DFT results

When vacant O site near the boundary between non-crystalline Al2O3 and non-crystalline SiO2 (within a-SiO2, 4.5 Å beyond interface 2, first shell of 2 Si) is calculated with HISS (remark: one site in one model; shallow levels aren't counted), the energetically favored charge state with the Fermi level at the top of the valence band of amorphous Al2O3 is 2 e and the stable charge state at the CBM of amorphous Al2O3 is 0.00 e.